The band of the O-H stretch of OH bonded to Si (one mode per cell) at the reacting site after the step O-HfCl3* + H2 → O-HfHCl2* + HCl (earlier: HfCl4 binds at O-H and loses Cl as HCl) on α-cristobalite SiO2(101) with a single-silanol density of 4.9 nm⁻² (cell covering 1.6 square nanometres) was studied in r2SCAN+rVV10 (remark: the product may have lower forms), where its mean bond distance of the stretching bonds equals 0.963 Å and its Cartesian interatomic force constant along the bond equals 49.3 eV/Å².